Relaxed structures from a DFT study of As on In's site at the In core of the 90° Shockley partial in InP (F-43m)

They can include metastable forms and reference structures, such as a clean host or a free molecule. Learned potentials proposed many of the starting structures, and made any amorphous part.

The defect in the dipole's cell (AsIn287P288, charge -2), relaxed in r2SCAN:
576
Lattice="20.4103 -20.5032 0.021 22.9027 20.5032 -0.0398 0 0 16.707" pbc="T T T"
P 21.249 -17.521 0.024
In 23.635 -16.653 0.022
P 16.284 -14.086 0.023
P 23.527 -14.095 0.012
In 18.704 -13.239 0.018
P 11.412 -10.658 0.018
P 18.676 -10.675 0.012
In 21.091 -9.827 0.007
P 21.134 -7.265 0.005
In 16.326 -6.394 0.001
In 30.709 -6.427 0.001
P 37.692 -3.909 0.007
In 18.916 -2.984 -0.003
In 1.238 0.433 0.017
P 36.893 2.942 0.022
P 7.975 3.001 0.044
P 15.04 3.111 0.018
In 10.321 3.949 -0.007
In 17.409 3.916 0.008
In 39.304 3.854 0
P 24.602 6.427 -0.017
P 31.886 6.358 0.015
P 17.456 6.459 0.001
In 12.678 7.273 -0.013
In 19.846 7.302 -0.008
In 27.025 7.272 -0.017
In 34.308 7.257 -0.004
P 12.659 9.809 -0.018
P 27.055 9.836 -0.015
P 19.847 9.853 -0.001
In 15.052 10.652 0.018
In 22.247 10.705 -0.011
In 29.475 10.694 -0.01
P 22.196 13.26 -0.006
P 29.441 13.262 -0.027
In 17.395 14.053 -0.005
In 24.602 14.116 -0.019
P 24.485 16.672 -0.024
In 19.643 17.504 -0.013
In 8.21 0.437 0.102
In 31.886 3.771 0.057
P 15.008 13.194 0.056
In 33.197 -3.078 0.217
In 14.544 0.603 0.226
P 33.938 -0.61 0.828
In 12.083 0.614 1.549
P 35.964 -0.61 1.798
P 12.761 -3.724 1.945
P 29.987 -0.495 1.917
In 12.671 -6.303 2.038
P 27.212 -3.867 2.048
In 29.612 -3.039 2.044
P 22.926 -0.432 2.046
In 25.371 0.443 1.961
P 25.707 2.991 2.042
In 28.168 3.817 2.038
P 22.886 20.068 2.024
P 17.638 -17.505 2.119
In 20.047 -16.653 2.111
P 19.919 -14.095 2.103
P 27.09 -14.05 2.093
In 15.026 -13.269 2.109
In 22.324 -13.245 2.101
P 15.032 -10.685 2.098
P 22.287 -10.688 2.095
P 29.45 -10.667 2.086
In 31.864 -9.893 2.085
In 10.212 -9.756 2.109
In 17.459 -9.826 2.102
In 24.688 -9.832 2.094
P 31.843 -7.362 2.074
P 17.51 -7.257 2.103
P 24.717 -7.276 2.083
P 10.226 -7.166 2.085
In 19.937 -6.408 2.094
In 27.116 -6.423 2.074
P 5.231 -3.818 2.104
P 20.085 -3.845 2.095
In 36.507 -3.118 2.109
In 22.512 -2.975 2.068
In 7.655 -2.925 2.126
In 15.283 -2.928 2.07
P 15.911 -0.442 2.138
In 4.807 0.438 2.128
In 18.28 0.431 2.115
In 40.874 0.446 2.077
P 4.409 2.983 2.086
P 18.525 2.988 2.096
P 11.451 3.058 2.063
In 35.543 3.711 2.088
In 6.765 3.912 2.088
In 20.915 3.864 2.085
In 13.815 3.956 2.073
P 35.504 6.318 2.074
P 21.01 6.422 2.085
P 28.244 6.39 2.061
P 13.858 6.486 2.092
In 30.678 7.244 2.104
In 9.069 7.301 2.061
In 16.262 7.279 2.091
In 23.414 7.285 2.079
P 16.253 9.821 2.101
P 23.439 9.843 2.083
P 30.703 9.828 2.079
In 18.64 10.687 2.092
In 25.851 10.699 2.078
P 18.581 13.236 2.1
P 25.814 13.26 2.077
In 20.971 14.1 2.082
In 28.23 14.125 2.074
P 20.839 16.653 2.082
In 23.228 17.518 2.059
In 34.226 -6.537 2.194
P 33.022 2.882 2.202
P 34.16 -4.008 2.34
P 7.244 -0.39 2.269
In 32.305 0.404 2.514
P 12.34 -0.426 3.91
In 28.805 0.416 3.981
P 30.619 -4.087 4.112
In 26.069 -2.993 4.132
In 11.643 -2.891 4.099
P 3.519 -0.454 4.132
P 26.414 -0.445 4.102
P 39.554 -0.435 4.073
In 37.062 0.411 4.1
P 29.349 2.938 4.147
P 14.94 2.972 4.143
In 24.516 3.851 4.144
P 10.266 6.486 4.14
P 21.231 -17.522 4.202
In 23.629 -16.669 4.2
P 16.273 -14.104 4.193
P 23.507 -14.114 4.192
In 18.694 -13.254 4.191
In 25.899 -13.257 4.203
P 11.416 -10.678 4.189
P 18.673 -10.69 4.186
P 25.85 -10.708 4.188
In 28.245 -9.874 4.179
In 13.83 -9.773 4.18
In 21.088 -9.84 4.185
P 21.13 -7.28 4.178
P 28.235 -7.337 4.167
P 13.857 -7.187 4.159
In 30.65 -6.603 4.168
In 16.306 -6.368 4.191
In 23.539 -6.422 4.175
In 9.032 -6.249 4.187
P 23.665 -3.863 4.155
P 37.662 -3.874 4.235
P 16.427 -3.803 4.202
P 9.072 -3.645 4.179
In 3.932 -2.995 4.18
In 18.893 -2.966 4.182
P 19.354 -0.433 4.246
In 1.113 0.425 4.164
In 14.735 0.398 4.224
In 21.786 0.434 4.174
P 22.094 2.985 4.165
P 36.845 2.969 4.163
P 7.894 3.106 4.179
In 17.325 3.84 4.172
In 39.281 3.832 4.153
In 10.278 3.948 4.154
P 17.414 6.399 4.182
P 24.621 6.415 4.157
P 31.872 6.363 4.213
In 34.309 7.233 4.168
In 12.664 7.293 4.178
In 19.807 7.266 4.174
In 27.045 7.271 4.154
P 12.646 9.826 4.169
P 19.821 9.823 4.182
P 27.082 9.842 4.158
In 15.055 10.621 4.199
In 22.22 10.685 4.171
In 29.505 10.725 4.167
P 15.02 13.15 4.238
P 22.164 13.24 4.174
P 29.51 13.307 4.153
In 17.377 14.078 4.194
In 24.567 14.094 4.162
P 24.43 16.647 4.154
In 19.608 17.528 4.156
In 31.844 3.782 4.28
In 32.915 -3.142 4.408
In 8.397 0.59 4.364
P 32.191 -0.654 4.921
In 10.851 0.586 5.693
P 30.154 -0.67 5.858
P 27.15 -3.915 6.23
In 29.55 -3.162 6.186
In 7.606 -2.939 6.234
P 6.977 -0.458 6.205
P 36.05 -0.45 6.235
In 25.35 0.446 6.234
In 40.741 0.422 6.198
P 11.446 3.034 6.207
P 25.695 2.992 6.241
In 20.896 3.841 6.248
In 28.143 3.835 6.226
In 13.832 3.861 6.243
P 13.842 6.415 6.248
P 28.239 6.4 6.249
In 9.065 7.268 6.238
In 23.408 7.263 6.245
In 25.844 10.673 6.246
P 25.796 13.231 6.242
In 28.21 14.092 6.234
In 23.189 17.518 6.234
P 22.779 20.062 6.172
P 17.589 -17.517 6.287
In 20.005 -16.67 6.285
P 19.899 -14.109 6.284
P 27.086 -14.087 6.299
In 22.31 -13.267 6.286
In 15.064 -13.232 6.286
P 15.046 -10.658 6.268
P 22.271 -10.707 6.279
P 29.444 -10.694 6.266
In 24.677 -9.869 6.289
In 31.849 -9.886 6.281
In 10.219 -9.779 6.283
In 17.472 -9.82 6.274
P 31.828 -7.357 6.279
P 17.521 -7.258 6.266
P 24.693 -7.31 6.269
P 10.229 -7.191 6.273
In 27.09 -6.467 6.259
In 34.22 -6.527 6.335
In 19.945 -6.409 6.267
In 12.665 -6.305 6.271
P 5.195 -3.862 6.251
P 20.094 -3.853 6.26
P 12.737 -3.722 6.281
In 22.52 -2.986 6.253
In 36.438 -2.985 6.311
In 15.239 -2.913 6.311
P 22.937 -0.446 6.262
In 4.614 0.401 6.254
In 18.114 0.432 6.323
P 4.387 2.964 6.266
P 18.488 2.977 6.265
In 35.628 3.824 6.294
In 6.758 3.869 6.297
P 21.001 6.402 6.256
P 35.551 6.397 6.26
In 16.234 7.258 6.272
In 30.673 7.254 6.296
P 16.236 9.804 6.293
P 23.431 9.822 6.252
P 30.701 9.831 6.262
In 18.621 10.681 6.269
P 18.56 13.231 6.285
In 20.945 14.104 6.257
P 20.8 16.658 6.251
P 34.142 -4.007 6.417
P 33.191 2.969 6.355
P 15.653 -0.377 6.454
In 33.627 0.454 6.686
P 10.531 -0.445 8.05
In 29.169 0.396 8.142
P 26.645 -0.446 8.233
P 28.253 -7.326 8.349
P 13.884 -7.223 8.343
P 30.65 -3.973 8.317
P 23.683 -3.852 8.343
P 8.841 -3.821 8.339
In 3.935 -3.004 8.34
In 26.093 -2.969 8.325
In 11.255 -2.9 8.262
P 3.435 -0.483 8.306
P 39.662 -0.435 8.331
In 8.092 0.316 8.333
In 1.048 0.416 8.312
In 21.752 0.434 8.333
P 7.951 2.915 8.328
P 22.073 2.983 8.34
P 29.408 2.951 8.282
In 10.282 3.885 8.292
In 24.496 3.855 8.329
P 10.256 6.431 8.316
P 24.603 6.412 8.338
In 12.655 7.251 8.332
In 19.829 7.289 8.344
In 27.028 7.253 8.341
P 12.646 9.788 8.335
P 27.053 9.815 8.34
In 22.228 10.691 8.339
P 22.165 13.243 8.338
P 29.434 13.236 8.332
In 24.568 14.091 8.328
P 24.429 16.642 8.311
In 19.584 17.523 8.343
P 21.215 -17.528 8.368
In 23.621 -16.686 8.377
P 16.273 -14.103 8.378
P 23.511 -14.127 8.373
In 25.917 -13.299 8.413
In 18.689 -13.25 8.375
P 11.417 -10.678 8.38
P 18.668 -10.684 8.368
P 25.866 -10.737 8.378
In 28.253 -9.87 8.357
In 13.837 -9.799 8.365
In 21.082 -9.833 8.366
P 21.127 -7.271 8.361
In 30.651 -6.504 8.36
In 8.942 -6.369 8.357
In 16.325 -6.396 8.36
In 23.539 -6.414 8.356
P 37.623 -3.854 8.402
P 16.474 -3.841 8.359
In 18.92 -2.988 8.356
P 19.341 -0.452 8.367
In 37.186 0.341 8.426
P 36.858 2.929 8.366
P 15.001 3.094 8.355
In 31.893 3.762 8.435
In 39.262 3.829 8.352
In 17.375 3.9 8.355
P 17.439 6.443 8.359
P 31.889 6.351 8.38
In 34.318 7.231 8.366
P 19.83 9.838 8.352
In 15.035 10.652 8.379
In 29.473 10.674 8.353
P 14.982 13.193 8.423
In 17.349 14.105 8.365
In 32.998 -3.066 8.491
In 14.499 0.587 8.578
P 33.652 -0.706 8.868
In 11.992 0.603 9.844
P 12.734 -3.689 10.301
P 29.98 -0.514 10.349
In 4.713 0.341 10.337
In 25.398 0.431 10.322
P 22.281 -10.697 10.449
P 29.447 -10.716 10.437
In 31.857 -9.901 10.439
P 31.847 -7.368 10.429
P 24.707 -7.293 10.442
P 10.226 -7.173 10.445
In 27.104 -6.438 10.433
In 12.661 -6.275 10.395
P 27.193 -3.885 10.419
P 5.188 -3.84 10.44
In 22.518 -2.975 10.428
In 29.59 -3.047 10.411
In 15.263 -2.926 10.422
In 7.567 -2.833 10.392
P 22.943 -0.434 10.407
In 40.857 0.428 10.411
P 4.387 2.911 10.428
P 18.505 2.98 10.441
P 25.716 2.982 10.401
P 11.435 3.06 10.385
In 28.182 3.802 10.398
In 20.899 3.854 10.431
In 13.8 3.954 10.415
P 35.513 6.288 10.444
P 21.003 6.411 10.433
P 28.251 6.378 10.42
P 13.846 6.484 10.441
In 9.055 7.243 10.402
In 16.25 7.281 10.447
In 23.406 7.275 10.427
P 23.43 9.833 10.429
P 30.707 9.815 10.443
In 18.629 10.69 10.44
In 25.841 10.688 10.425
P 18.567 13.238 10.439
P 25.796 13.244 10.418
In 20.956 14.1 10.428
In 28.21 14.115 10.419
P 20.822 16.648 10.415
In 23.209 17.509 10.401
P 22.861 20.057 10.392
P 17.617 -17.517 10.469
In 20.021 -16.664 10.46
P 27.118 -14.23 10.481
P 19.912 -14.103 10.457
In 15.022 -13.278 10.468
In 22.316 -13.255 10.452
P 15.032 -10.69 10.456
In 10.215 -9.763 10.467
In 17.457 -9.828 10.457
In 24.685 -9.849 10.451
P 17.51 -7.259 10.461
In 19.937 -6.408 10.451
In 34.211 -6.444 10.543
P 20.09 -3.847 10.454
In 36.477 -2.881 10.498
P 7.115 -0.354 10.509
P 15.847 -0.432 10.516
P 36.027 -0.4 10.54
In 18.232 0.425 10.477
In 6.808 3.667 10.467
In 35.575 3.658 10.483
In 30.689 7.227 10.475
P 16.242 9.822 10.459
P 34.144 -3.917 10.622
P 33.053 2.836 10.555
In 32.394 0.315 10.773
P 12.167 -0.336 12.293
In 11.597 -2.838 12.447
In 28.813 0.419 12.375
In 37.409 0.416 12.434
P 21.234 -17.522 12.547
In 23.632 -16.67 12.519
P 23.515 -14.115 12.537
In 25.92 -13.292 12.527
In 18.709 -13.24 12.544
P 11.417 -10.68 12.548
P 18.68 -10.68 12.54
P 25.865 -10.735 12.532
In 28.254 -9.881 12.522
In 13.828 -9.767 12.531
In 21.092 -9.832 12.536
P 21.134 -7.274 12.533
P 28.247 -7.342 12.518
P 13.853 -7.177 12.508
In 30.659 -6.587 12.515
In 16.303 -6.364 12.543
In 23.541 -6.413 12.526
In 9.02 -6.213 12.522
P 30.645 -4.071 12.475
P 23.673 -3.857 12.518
P 37.696 -3.868 12.535
P 9.041 -3.605 12.454
In 3.933 -2.988 12.521
In 18.887 -2.966 12.533
In 26.078 -2.992 12.505
P 3.553 -0.448 12.477
P 26.422 -0.446 12.478
In 1.148 0.427 12.504
In 21.774 0.436 12.516
P 29.362 2.938 12.515
P 14.925 2.982 12.493
P 22.088 2.987 12.511
In 17.318 3.838 12.519
In 10.341 3.926 12.516
In 24.511 3.854 12.49
In 39.307 3.856 12.522
P 17.413 6.398 12.531
P 24.619 6.419 12.506
P 10.262 6.462 12.496
In 34.315 7.226 12.519
In 12.662 7.291 12.53
In 19.807 7.264 12.52
In 27.042 7.279 12.5
P 12.643 9.827 12.525
P 19.825 9.819 12.522
P 27.081 9.851 12.508
In 15.046 10.652 12.547
In 22.222 10.686 12.517
In 29.504 10.737 12.518
P 22.169 13.241 12.515
P 29.507 13.321 12.5
In 17.385 14.095 12.533
In 24.571 14.097 12.505
P 24.435 16.649 12.496
In 19.652 17.522 12.521
P 16.296 -14.085 12.55
P 16.42 -3.8 12.551
P 19.339 -0.433 12.591
P 39.829 -0.433 12.562
In 14.617 0.414 12.578
P 36.909 2.968 12.568
In 31.881 3.721 12.636
P 31.888 6.322 12.578
P 15.016 13.188 12.577
In 32.946 -3.106 12.728
P 7.997 2.912 12.667
As 8.564 0.642 12.945
P 32.279 -0.62 13.361
P 30.212 -0.634 14.246
In 10.904 0.722 14.268
In 29.604 -3.121 14.548
In 7.674 -2.865 14.527
P 36.239 -0.461 14.529
In 4.716 0.47 14.527
In 20.043 -16.652 14.643
P 19.919 -14.094 14.637
P 27.109 -14.089 14.639
In 22.325 -13.251 14.628
In 15.073 -13.221 14.633
P 22.285 -10.692 14.626
P 29.459 -10.677 14.617
P 15.051 -10.65 14.617
In 31.863 -9.861 14.637
In 10.214 -9.757 14.627
In 17.476 -9.814 14.626
In 24.688 -9.843 14.613
P 17.523 -7.253 14.617
P 24.712 -7.287 14.613
P 31.852 -7.325 14.63
P 10.221 -7.163 14.612
In 19.946 -6.406 14.619
In 27.114 -6.448 14.607
In 12.661 -6.288 14.615
P 20.091 -3.85 14.611
P 27.201 -3.896 14.594
P 5.249 -3.782 14.599
P 12.725 -3.7 14.614
In 22.514 -2.981 14.605
In 36.53 -3.009 14.621
P 22.92 -0.44 14.607
P 7.179 -0.284 14.591
In 25.324 0.461 14.577
In 40.969 0.457 14.624
P 4.405 3.01 14.606
P 18.489 2.982 14.612
P 25.69 3.004 14.591
P 11.513 3.145 14.617
In 20.896 3.849 14.595
In 35.673 3.846 14.643
In 13.91 3.913 14.616
In 28.137 3.859 14.566
P 21.007 6.412 14.605
P 28.236 6.42 14.599
P 35.559 6.413 14.621
P 13.864 6.455 14.605
In 9.083 7.284 14.595
In 16.256 7.285 14.62
In 23.413 7.28 14.593
In 30.676 7.257 14.632
P 16.249 9.828 14.633
P 23.443 9.842 14.602
P 30.702 9.838 14.61
In 18.642 10.681 14.612
In 25.856 10.704 14.595
P 18.591 13.226 14.611
P 25.823 13.271 14.591
In 20.978 14.099 14.612
In 28.24 14.15 14.582
P 20.855 16.649 14.61
In 23.241 17.52 14.597
P 22.968 20.075 14.602
P 17.636 -17.503 14.658
In 34.243 -6.489 14.687
In 15.232 -2.906 14.658
In 18.093 0.438 14.66
P 33.248 2.926 14.744
In 6.788 3.868 14.694
P 34.199 -3.95 14.761
P 15.623 -0.365 14.779
In 33.908 0.434 15.056
P 10.588 -0.446 16.513
In 29.109 0.434 16.454
In 11.286 -2.925 16.633
P 26.612 -0.431 16.578
In 37.37 0.396 16.605
P 29.395 2.976 16.627
In 25.912 -13.212 16.713
P 25.883 -10.662 16.708
In 13.838 -9.796 16.71
In 28.283 -9.816 16.702
P 28.305 -7.265 16.699
P 13.885 -7.223 16.681
In 23.546 -6.407 16.702
In 8.947 -6.344 16.702
P 30.786 -3.866 16.677
P 8.849 -3.78 16.679
P 16.472 -3.838 16.701
P 23.686 -3.845 16.691
In 3.994 -2.966 16.707
In 26.095 -2.961 16.666
P 3.683 -0.412 16.698
P 19.34 -0.447 16.696
P 39.774 -0.443 16.684
In 21.746 0.445 16.675
P 22.072 2.994 16.691
In 24.492 3.87 16.676
P 10.269 6.482 16.688
